{"formula": "monoclinic As1 Hf1 Ni1 Zr1", "sg": "P2_1/m", "xc": "r2SCAN", "mean Bader charge (Hf) [e]": 1.55, "mean Bader charge (Zr) [e]": 1.44, "mean Bader charge (Ni) [e]": -1.43, "mean Bader charge (As) [e]": -1.56}
{"formula": "Sc3PdPt2In3", "sg": "P-62m", "xc": "r2SCAN", "mean Bader charge (Sc) [e]": 1.63, "mean Bader charge (Pd) [e]": -1.16, "mean Bader charge (Pt) [e]": -1.86, "mean Bader charge (In) [e]": 0.00}
{"formula": "orthorhombic Ca2 O3 V1", "sg": "Immm", "xc": "r2SCAN+U", "mean Bader charge (Ca) [e]": 1.50, "mean Bader charge (V) [e]": 1.47, "mean Bader charge (O) [e]": -1.49}
{"formula": "monoclinic Ge1 Sc5 Te5", "sg": "C2/m", "xc": "r2SCAN+rVV10", "mean Bader charge (Sc) [e]": 1.62, "mean Bader charge (Ge) [e]": -1.92, "mean Bader charge (Te) [e]": -1.24}
{"formula": "rhombohedral Nb1 O12 P3 Sn1", "sg": "R3c", "xc": "r2SCAN", "mean Bader charge (Sn) [e]": 2.84, "mean Bader charge (Nb) [e]": 3.03, "mean Bader charge (P) [e]": 3.93, "mean Bader charge (O) [e]": -1.47}
{"formula": "NaCoTiSe3", "sg": "P21/m", "xc": "r2SCAN", "mean Bader charge (Na) [e]": 0.87, "mean Bader charge (Co) [e]": 0.44, "mean Bader charge (Ti) [e]": 1.69, "mean Bader charge (Se) [e]": -1.00}
{"formula": "hexagonal Ca1 Ge1 Rh3 Sn1", "sg": "P-6m2", "xc": "r2SCAN", "mean Bader charge (Ca) [e]": 1.46, "mean Bader charge (Rh) [e]": -0.69, "mean Bader charge (Sn) [e]": 0.42, "mean Bader charge (Ge) [e]": 0.18}
{"formula": "C9H15N3O", "sg": "P-1", "xc": "r2SCAN+rVV10", "mean Bader charge (C) [e]": 0.47, "mean Bader charge (H) [e]": 0.07, "mean Bader charge (O) [e]": -1.26, "mean Bader charge (N) [e]": -1.33}
{"formula": "cubic Al2 Li1 Rh1", "sg": "Fm-3m", "xc": "r2SCAN", "mean Bader charge (Li) [e]": 0.83, "mean Bader charge (Rh) [e]": -3.86, "mean Bader charge (Al) [e]": 1.52}
{"formula": "tetragonal Au1 Nb1 Ti2", "sg": "P4/mmm", "xc": "r2SCAN", "mean Bader charge (Ti) [e]": 1.05, "mean Bader charge (Nb) [e]": -0.56, "mean Bader charge (Au) [e]": -1.54}
{"formula": "monoclinic Ba2 S2 Sn1 Te2", "sg": "P2_1/m", "xc": "r2SCAN+rVV10", "mean Bader charge (Ba) [e]": 1.48, "mean Bader charge (Sn) [e]": 1.10, "mean Bader charge (Te) [e]": -0.87, "mean Bader charge (S) [e]": -1.16}
{"formula": "orthorhombic Hf1 Ru6 Ti5", "sg": "Immm", "xc": "r2SCAN", "mean Bader charge (Hf) [e]": 1.54, "mean Bader charge (Ti) [e]": 1.45, "mean Bader charge (Ru) [e]": -1.47}
{"formula": "CrAu4Zn3", "sg": "R-3m", "xc": "r2SCAN", "mean Bader charge (Cr) [e]": 0.97, "mean Bader charge (Au) [e]": -0.69, "mean Bader charge (Zn) [e]": 0.60}
{"formula": "C12H12N2OS", "sg": "P21", "xc": "r2SCAN+rVV10", "mean Bader charge (C) [e]": 0.19, "mean Bader charge (H) [e]": 0.13, "mean Bader charge (O) [e]": -1.12, "mean Bader charge (N) [e]": -1.31, "mean Bader charge (S) [e]": -0.03}
{"formula": "tetragonal Ge4 Ir1 Pd3 Sc2", "sg": "P-4m2", "xc": "r2SCAN", "mean Bader charge (Sc) [e]": 1.64, "mean Bader charge (Ir) [e]": -0.98, "mean Bader charge (Pd) [e]": -0.82, "mean Bader charge (Ge) [e]": 0.04}
{"formula": "rhombohedral Au2 Pd1 Zn2", "sg": "R-3m", "xc": "r2SCAN", "mean Bader charge (Pd) [e]": -0.25, "mean Bader charge (Au) [e]": -0.46, "mean Bader charge (Zn) [e]": 0.59}
{"formula": "MgPd5Al2", "sg": "Pbam", "xc": "r2SCAN", "mean Bader charge (Mg) [e]": 1.60, "mean Bader charge (Pd) [e]": -0.99, "mean Bader charge (Al) [e]": 1.68}
{"formula": "triclinic C30H30N2O16Tm2", "sg": "P-1", "xc": "r2SCAN+rVV10", "mean Bader charge (N) [e]": -1.31, "mean Bader charge (H) [e]": 0.15, "mean Bader charge (Tm) [e]": 2.31, "mean Bader charge (C) [e]": 0.46, "mean Bader charge (O) [e]": -1.28}
{"formula": "tetragonal Co1 Ni2 Sc3", "sg": "P4/mmm", "xc": "r2SCAN", "mean Bader charge (Sc) [e]": 1.47, "mean Bader charge (Co) [e]": -1.45, "mean Bader charge (Ni) [e]": -1.47}
{"formula": "tetragonal In2 Mg4 N1", "sg": "I4_1/amd", "xc": "r2SCAN", "mean Bader charge (Mg) [e]": 1.60, "mean Bader charge (In) [e]": -1.89, "mean Bader charge (N) [e]": -2.60}
{"formula": "tetragonal Ca2 Co1 Cu1 N1", "sg": "P4/mmm", "xc": "r2SCAN", "mean Bader charge (Ca) [e]": 1.35, "mean Bader charge (Co) [e]": 0.01, "mean Bader charge (Cu) [e]": -1.13, "mean Bader charge (N) [e]": -1.57}
{"formula": "Ti3Cr2Ga6", "sg": "Pmmn", "xc": "r2SCAN", "mean Bader charge (Ti) [e]": 1.23, "mean Bader charge (Cr) [e]": 0.31, "mean Bader charge (Ga) [e]": -0.72}
{"formula": "Cs4Tl2O", "sg": "R-3m", "xc": "r2SCAN", "mean Bader charge (Cs) [e]": 0.68, "mean Bader charge (Tl) [e]": -0.63, "mean Bader charge (O) [e]": -1.44}
{"formula": "hexagonal Co1 P2 Ti6", "sg": "P-62m", "xc": "r2SCAN", "mean Bader charge (Ti) [e]": 1.07, "mean Bader charge (Co) [e]": -2.34, "mean Bader charge (P) [e]": -2.04}
{"formula": "hexagonal Rh6 Sb4 Y1", "sg": "P-6m2", "xc": "r2SCAN", "mean Bader charge (Y) [e]": 1.77, "mean Bader charge (Rh) [e]": -0.50, "mean Bader charge (Sb) [e]": 0.31}
{"formula": "tetragonal As2 Cu1 La1 Ni1", "sg": "I-4m2", "xc": "r2SCAN", "mean Bader charge (La) [e]": 1.56, "mean Bader charge (Ni) [e]": -0.03, "mean Bader charge (Cu) [e]": 0.13, "mean Bader charge (As) [e]": -0.83}
{"formula": "Sr2AmTaO6", "sg": "P21/c", "xc": "r2SCAN", "mean Bader charge (Sr) [e]": 1.61, "mean Bader charge (Am) [e]": 2.05, "mean Bader charge (Ta) [e]": 2.99, "mean Bader charge (O) [e]": -1.38}
{"formula": "monoclinic Au2 Ga1 Mg8", "sg": "C2/m", "xc": "r2SCAN", "mean Bader charge (Mg) [e]": 1.44, "mean Bader charge (Au) [e]": -4.08, "mean Bader charge (Ga) [e]": -3.34}
{"formula": "rhombohedral Ag1 Bi6 Pt1", "sg": "R-3", "xc": "r2SCAN+rVV10", "mean Bader charge (Pt) [e]": -0.93, "mean Bader charge (Ag) [e]": -0.25, "mean Bader charge (Bi) [e]": 0.20}
{"formula": "monoclinic Li1 S3 Sc1 Sr1", "sg": "P2_1/m", "xc": "r2SCAN", "mean Bader charge (Li) [e]": 0.86, "mean Bader charge (Sr) [e]": 1.56, "mean Bader charge (Sc) [e]": 1.89, "mean Bader charge (S) [e]": -1.43}
{"formula": "CsCaPdF6", "sg": "Imma", "xc": "r2SCAN", "mean Bader charge (Cs) [e]": 0.94, "mean Bader charge (Ca) [e]": 1.71, "mean Bader charge (Pd) [e]": 1.59, "mean Bader charge (F) [e]": -0.71}
{"formula": "monoclinic I6 Mg1 Rb1 V1", "sg": "C2", "xc": "r2SCAN+U+rVV10", "mean Bader charge (Rb) [e]": 0.84, "mean Bader charge (Mg) [e]": 1.68, "mean Bader charge (V) [e]": 1.46, "mean Bader charge (I) [e]": -0.66}